Computed values

Formula & Space group & System & Method & Longest distance from S to its first shell of neighbours [Å] & Strain normal to the (010) plane [%] \\
\hline
W3NbS8 & Imm2, #44 & -2% biaxial strain parallel to (010) & r2SCAN+D3(BJ) & 2.438 & 0.651 \\